Computed values

| compound | space group | theory | mixing energy relative to In2Ga3AlAs6 and In2B3AlAs6 in the Cm structure [meV per atom] |
|---|---|---|---|
| In2GaB2AlAs6 | Cm | DFT (LDA) | -9.464 |